[ωB97M(2)//PBE0-D3(BJ)] gas-phase reaction BiFCl2 → BiCl2 + F (remark: not checked against measurements): bond strength as the dissociation enthalpy at T = 298 K = 402.4 kJ/mol
[r2SCAN] amorphous In-Ga-Zn oxide (In:Ga:Zn = 1:2:1), O atom (bonded to 2 In and 1 Zn; 2.92 Å from the defect) at an O vacancy holding two H (charge +2; as one H on metal and a hydroxyl; the missing O was bonded to 1 Ga and 3 Zn; nearest metals Zn at 1.8 Å, Zn at 1.9 Å, Zn at 2.1 Å, Ga at 2.4 Å and In at 3.4 Å) (remark: such values missed their lab check; a learned potential made the glass): ¹⁷O QCC (C_Q) = 5.82 MHz, electric-field-gradient (EFG) asymmetry η = 0.23
[harmonic transition-state theory on optB88-vdW//rev-vdW-DF2] decomposition of surface-bound Al(C2H5)F to surface-bound AlF and C2H5 on aluminum-terminated Al3Ta(110) (remark: the same calculation in rev-vdW-DF2 missed its lab check on barriers; the saddle has no imaginary mode on a rigid slab; the saddle is mainly another motion than the bond's breaking): log10 kf(200 °C) in s⁻¹ = 2.6, log10 kf(300 °C) in s⁻¹ = 4.4, log10 kf(400 °C) in s⁻¹ = 5.7, log10 of the reverse rate constant in s⁻¹ at 300 °C, per site at unit coverages = 9.9
[rev-vdW-DF2] NH3-covered Al-terminated RuAl(100), 1.07 nm² of surface per periodic cell (remark: not checked against measurements; the program warned about an electronic state): adsorption energy per adsorbate averaged over the adlayer, 5.6 per square nanometre, negative if bound = -0.76 eV, adsorption energy per adsorbate averaged over the adlayer, 7.4 per square nanometre, negative if bound = -0.64 eV
[HSE06] near-interface Si dangling bond with three Si neighbours in HfO2/SiO2/Si(001), 0.6 Å into the Si from interface 4, the lower (001) face of Si against SiO2, total charge 0, reaction: Si• + H2 → Si-H + H (remark: one path at one site in one model; the released atom ends up bonded, not free; an end point may not be fully relaxed; more than one step, with one saddle converged; the path dips below its end; this method missed its lab check): reverse barrier = 0.69 eV
[ωB97X-D3(BJ)] gaseous TiCl3(OH)⁺, doublet, cation of: trichloro(hydroxo)titanium: highest Hirshfeld atomic spin density on any Cl atom = 0.50, Hirshfeld spin population of the OH ligand = 0.00
[DD-RSH-CAM] 3R-MoS2 (R3m), Cu on Mo's site (remark: less sure for a partly filled d or f shell; a charge may not be stable; this method missed its lab check): (3−/2−) charge transition level above the VBM = 1.36 eV, (3−/2−) charge transition level below the CBM = 0.02 eV
[r²SCAN+rVV10//PBE0-D3(BJ)] gas-phase reaction Hhfac → CF3CCC(CF3)O + H2O, Hhfac: hexafluoroacetylacetone (enol), hfac: hexafluoroacetylacetonate (remark: the same calculation in ωB97M-V missed its lab check on main-group barriers): single-step activation enthalpy at 298 K = 354.0 kJ/mol
[r²SCAN+rVV10//rev-vdW-DF2] CC(CF3)O adsorbed on Ir(111) (remark: the same calculation in rev-vdW-DF2 missed its lab check): formation energy relative to CH4(g), H2O(g), HF(g) and H2(g) = 5.34 eV
[r²SCAN-D4//ωB97X-D3(BJ)] gas-phase ligand exchange NiCp2 + Al(CH3)3 → Ni(CH3)Cp + Al(CH3)2Cp (remark: not checked against measurements; one step's saddle wasn't found in DFT): enthalpy of the transition state at 298 K relative to the separated reactants for step 1 of 2 on the triplet pathway = 25.3 kJ/mol
[r²SCAN+rVV10] wurtzite AlN alloyed with Zn and Si at 25% and 25% of the cation sites, respectively, fully relaxed, single Al24Zn12Si12N48 SQS (remark: not checked against measurements): unit-cell parameter a = 3.095 angstrom, lattice constant c = 5.005 angstrom
[DD-RSH-CAM] tetragonal zirconium(IV) oxide, germanium-on-zirconium substitution: (2−/0) charge transition level above the VBM = 5.15 eV, (2−/0) charge transition level below the CBM = 1.52 eV
[CCSD(T)//ωB97X-D3(BJ)] the gas-phase dissociation SiH3(dmae) → SiH3 + dmae, dmae: 2-dimethylaminoethoxo (remark: not checked against measurements): BDE(0 K) = 4.79 eV
[RPBE] (023) twin boundary in C54-structured TiSi2, with a the shortest axis and c the longest (remark: not checked against measurements): ideal work of separation = 2.23 J/m^2
[scalar-relativistic MP2] an isolated pair of neutral Na and Ar atoms, lowest electronic state found, head-on collision, by centre-of-mass energy (remark: not checked against measurements): classical turning point at 1 eV = 2.128 angstrom, classical turning point at 3 eV = 1.825 angstrom, classical turning point at 10 eV = 1.509 angstrom, classical turning point at 30 eV = 1.205 angstrom, classical turning point at 100 eV = 0.842 angstrom, classical turning point at 300 eV = 0.604 angstrom
[transition-state theory on ωB97M-V//r²SCAN+rVV10] 4H-SiC(0001), with one OH on each top Si atom, reaction O-H* + SiMe3(NMe2) → O-SiMe3* + HNMe2 (SiMe3(NMe2) = (dimethylamino)trimethylsilane), 0.98 nm² cell, gas at 10 Pa (remark: r2SCAN+rVV10 missed its lab check on sticking probabilities; a higher saddle may lie on the way; on the hexagonally stacked one of this polytype's two terraces): Ea(from adsorbed state, 250 °C) in the Arrhenius rate law = 1.71 eV, log10 of the surface reaction rate constant relative to the adsorbed state, k in s⁻¹, T = 250 °C = -7.8, log10(k_rev/s⁻¹) at 250 °C = -9.0, log10 of the reaction probability per surface collision at 250 °C = -20.1
[r²SCAN+rVV10] α-cristobalite SiO2(101) with 4.9 single silanols per nm², etch step (*O)3SnF + HF(g) → (*O)2SnF2···*OH (HF adding across the Sn-O back bond; Sn in place of the reacting Si atom), 1.63 nm² cell (remark: not checked against measurements; a lower adsorbed state, with the proton already passed, may exist): energy of adsorption before reaction (negative = favourable) = -0.70 eV
[rev-vdW-DF2] a 5-layer stack of BN in Ab Bc Cb Bc Ab stacking, sites lettered from the bottom, anions in capitals (remark: not checked against measurements): unit-cell parameter frozen at the single-layer value = 2.509 angstrom, interlayer binding energy per interface = 21.21 meV/Å^2, electrostatic potential of the top vacuum region relative to the bottom one = 0.0 mV, out-of-plane dipole moment per unit area P_2D (positive upward) = 0.000 pC/m
[PBE0-D3(BJ)//ωB97X-D3(BJ)] ligand-exchange pathway from WF6 + AlH3 to WHF5 + AlH2F in the gas phase (remark: not checked against measurements): reaction enthalpy ΔHr (298 K) = -13.3 kJ/mol
[ωB97M-V//ωB97X-D3(BJ)] gas-phase dissociation 4-NCC6H4NH2⁻ → C7H5N2 (SMILES N#Cc1ccc([NH])cc1) + H⁻, parent molecule: 4-aminobenzonitrile (remark: not checked against measurements; more diffuse functions might bind the anion more; the ion is at best metastable; a dipole-bound anion wouldn't show in this basis): energy of dissociation at 0 K = 2.99 eV
[transition-state theory on optB88-vdW//r²SCAN+rVV10] a-TiO2 slab with 4.1 surface OH per nm², reaction O-H* + HfCl4 → O-HfCl3* + HCl at a full inhibitor layer of butanethiol (bound by BuSH + OH* → C4H9S* + H2O; 2.7 per nm²), 10 Pa gas pressure, 1.46 nm² cell (remark: not checked against measurements; an unconfirmed saddle; one patch of a glass that a learned potential made; with estimated vibrations): Ea(from adsorbed state, 250 °C) in the Arrhenius rate law = 0.89 eV, log10 of the surface reaction rate constant relative to the adsorbed state, k in s⁻¹, T = 250 °C = 4.5, log10(k_rev/s⁻¹) at 250 °C = 11.9, log10 of the reaction probability per surface collision at 250 °C = 0.0
[PBEsol] wurtzite ZnO alloyed with Li and B at 16.7% and 16.7% of the cation sites, respectively, fully relaxed, single Zn32Li8B8O48 SQS (remark: not checked against measurements): clamped static relative permittivity perpendicular to the c axis = 10.01, static k value along c at fixed strain = 10.60
[rev-vdW-DF2] Cl* + Si3H8* → HCl* + SiH3SiH2SiH2* on Si-terminated Mo3Si(110): breaking Si-H bond distance at the TS = 2.05 angstrom, H···Cl distance in the TS geometry (bond making) = 1.58 angstrom, magnitude of the TS imaginary frequency with the slab atoms held fixed = 771 1/cm, q_Bader(ads) at the TS = -0.76 e, ZPVE correction to the forward barrier height = -0.13 eV
[r²SCAN + SOC + Boltzmann transport with a constant relaxation time] Ag3 Ca5 (No. 140), r2SCAN-relaxed structure (remark: the same calculation in r2SCAN missed its lab check on Hall coefficients for a constant mean free path): weak-field ordinary Hall coefficient at 295 K with the magnetic field along the a axis = -10.3 ×10⁻¹⁰ m³/C, ordinary Hall resistivity per unit field ρH/B at 295 K for weak B along c (negative for electron-like conduction) = -5.45 ×10⁻¹⁰ m³/C, direction-averaged ordinary low-field Hall coefficient RH at 295 K (negative for electrons) = -8.71 ×10⁻¹⁰ m³/C
[ωB97M-V//ωB97X-D3(BJ)] gaseous GaCl2(OCH2CF3), name: dichloro(2,2,2-trifluoroethoxo)gallium: Ga 4s character of the added electron's orbital in the geometry-optimised anion = 36 %, Ga 4p character of the added electron's orbital in the geometry-optimised anion = 26 %, Cl 3p character of the added electron's orbital in the geometry-optimised anion = 24 %, weight of the relaxed anion's excess-electron orbital outside the span of the occupied free-atom shells = 8 %, excess-electron orbital RMS radius (optimised anion) = 2.0 angstrom
[HSE06] sinoite (disilicon dinitride oxide), oxygen monovacancy, charge +1, spin 1/2, about Cs symmetry, nucleus: O with 2 Si at 1.62 to 1.63 Å, 3.62 Å from the atom with the most spin, mean of 2 alike (remark: this charge is never the stable one): ¹⁷O principal hyperfine coupling constant (smallest in magnitude) = -2.94 MHz, principal component of A(¹⁷O) with the second-largest magnitude = -3.03 MHz, principal component of A(¹⁷O) with the largest absolute value = -4.07 MHz, core correction A1c to the ¹⁷O Fermi-contact hyperfine coupling = 0.19 MHz
[r²SCAN+rVV10//rev-vdW-DF2] B2 on Si-terminated TaSi2(10-12) (remark: the same calculation in rev-vdW-DF2 missed its lab check): formation energy referenced to gas-phase BH3 and H2 = -1.64 eV
[HSE06 on r²SCAN geometries] amorphous In-Ga-Zn-O (In:Ga:Zn = 5:1:6), H atom (neighbours Ga at 1.61 Å (which has 3 O), Zn at 1.72 Å (3 O); nearest O at 2.68 and 2.80 Å) at an O vacancy holding two H (charge 0; as two H on metals; the missing O was bonded to 1 In, 1 Ga and 1 Zn; nearest metals Zn at 1.9 Å, Ga at 1.9 Å, In at 2.3 Å, Zn at 3.4 Å and Zn at 3.5 Å) (remark: such values missed their lab check, which had only other elements; a learned potential made the glass): quadrupolar coupling C_Q(²H) = 0.086 MHz, electric-field-gradient (EFG) asymmetry η = 0.19
[r²SCAN ΔSCF on r²SCAN+rVV10 geometries] Ru(0001) surface with a 1/4 ML p(2×2) oxygen adlayer in hcp hollow sites, C atom (bonded to 2 H, N and C; one of 2 alike) of intact adsorbed SiMe3(NEt2), adsorbed at an areal density of 0.99/nm² (remark: its lab check passed, but had no case like this): BE(C 1s) relative to the Fermi edge with single-line experimental calibration = 285.27 eV
[r²SCAN+rVV10] aniline adsorbed on fluorinated α-Al2O3(0001), with 15.3 bridging F per nm², associative (non-dissociative) adsorption at 0.73 nm⁻²: deformation energy of the substrate = 0.02 eV, adsorbate deformation energy = 0.00 eV, interaction energy between the deformed adsorbate and the deformed surface = -0.53 eV, non-local van der Waals contribution to the adsorption energy = -0.35 eV
[ωB97M-V//ωB97X-D3(BJ)] gas-phase dissociation Ni(vtms)(CO)2⁺ → Ni(CO)2⁺ + SiMe3(vinyl), vtms: vinyltrimethylsilane (remark: not checked against measurements; far from the other functionals; the double hybrid and the other functionals disagree): energy of dissociation at 0 K = 1.62 eV
[LAK on r²SCAN geometries] amorphous InGaZnO4 (cooled at 3 K/ps), Ga atom (bonded to 5 O; 2.83 Å from the defect) at interstitial H (charge -1; as a hydroxyl; nearest metals In at 2.3 Å, Ga at 2.5 Å, In at 2.5 Å, Ga at 2.8 Å and Zn at 3.0 Å) (remark: such values missed their lab check; a learned potential made the glass; metals trap two of the electrons, and in HSE06 such forms are almost never as stable as charge +1): ⁷¹Ga quadrupolar coupling constant C_Q = 26.5 MHz